{"formula": "β-trisilicon tetranitride", "case": "Y(Si) center, charge -2, spin 1/2, about Cs symmetry, nucleus: Si with 4 N at 1.65 to 1.81 Å, 2.9 Å from the atom with the most spin, mean of 2 alike", "xc": "r²SCAN on HSE06 geometries", "remark": "this charge is never the stable one; the isotropic part lacks core polarization", "isotropic part of the ²⁹Si hyperfine tensor [MHz]": -13.5, "axial spin-dipolar term b of the ²⁹Si A-tensor (A∥ = a_iso + 2b) [MHz]": -12.3}